DFT results

optB88-vdW gives C<sub>14</sub>N<sub>2</sub>H<sub>6</sub>SeS (space group P1, No. 1) an electron effective mass of 0.46 m_0.

r2SCAN meta-GGA gives the neutral cobalt vacancy in NiCo<sub>2</sub>W (space group P4/mmm, No. 123) (calculated in a cell of 32 atoms) an average outward relaxation of the first-neighbor shell around the defect of -0.018 Å and a largest host-atom relaxation distance of 0.086 Å.

When TiZn2O4 (Fd-3m) is measured, a = 8.469 Å (β, cubic spinel, prepared at 1500 C). r2SCAN meta-GGA predicts that TiZn<sub>2</sub>O<sub>4</sub> (space group Fd-3m, No. 227) has a unit-cell parameter a of 8.436 Å.

evGW@r2SCAN predicts that MgCuVO4 (space group Cmcm) has a calculated max. energy gap near E<sub>F</sub> of 3.852 eV and a calculated HOMO-LUMO energy gap ΔE<sub>HL</sub> of 3.852 eV.

r2SCAN meta-GGA predicts that a (110)-oriented surface of GaRu<sub>4</sub>Ti<sub>5</sub> (space group P4/mmm, No. 123) (6.5-Å-thick slab) has an E<sub>vac</sub> − E<sub>F</sub> of 4.62 eV.

r2SCAN meta-GGA predicts that ordered AlP<sub>0.2</sub>Sb<sub>0.8</sub> (space group Imm2, No. 44) has a unit-cell parameter a of 4.268 Å, a length of lattice vector b of 21.35 Å and a lattice parameter c of 6.022 Å.

GGA-PBEsol gives Pt<sub>5</sub>Cr (space group Cm, No. 8) a mean atomic volume of 14.6 A^3/atom.

HSE06 hybrid DFT gives Ca<sub>2</sub>GeTe<sub>3</sub> (space group Immm, No. 71) a calculated band gap E<sub>g</sub> of 1.61 eV.

GGA-PBEsol gives chlorine incorporated on the fluorine sublattice (2-fold site) in TiRb<sub>2</sub>F<sub>5</sub> (space group P4/mmm, No. 123) (site fraction 1/20) an average DOS within approximately ±0.4 eV of the Fermi level of 0.305 states/eV per atom, a spin polarization P close to the Fermi level of 98.39 %, a total magnetic moment per cell of 4 μ_B and a highest spin moment of any atom of 0.747 μ_B.

r2SCAN+SOC gives a (11-20)-oriented surface of Ga<sub>2</sub>Au<sub>2</sub>HfLa (space group P-6m2, No. 187) (4.4-Å-thick slab) an E<sub>vac</sub> − E<sub>F</sub> of 4.17 eV.

r2SCAN meta-GGA gives Zn<sub>2</sub>Au<sub>3</sub>AgPd<sub>4</sub> (space group Amm2, No. 38) a transverse elastic wave velocity in the polycrystal of 1.792 km s⁻¹ and an elastic Debye temperature θ<sub>D</sub> of 241.2 K.

HSE06 hybrid DFT gives Nb5Pd2 (space group I4/mmm) (remark: doubtful: it includes the strain energy of another functional's geometry) an E<sub>f</sub> of -0.25 eV atom⁻¹.

DFT-LDA predicts that the (11-20) surface of PdS (space group P63/mmc) (7.2 Å film) has an E<sub>vac</sub> − E<sub>F</sub> of 5.42 eV.

GGA-PBEsol predicts that Ti substituting for V (site 1 of 3) in V3Cr4 (space group R3m) (1 in 12) has an average DOS within approximately ±0.4 eV of the Fermi level of 0.893 states/eV per atom.

HSE06 hybrid DFT predicts that CoMnTi<sub>4</sub> (space group P2/m, No. 10) has a mean atomic volume of 14.1 A^3/atom.

GGA-PBEsol gives Br substituting for S (BrS) (site 1 of 3) in monoclinic BaCaGeS4 (space group P2_1/m) (1 of 16 replaced) a total magnetic moment per cell of 1 μ_B and a highest spin moment of any atom of 0.192 μ_B.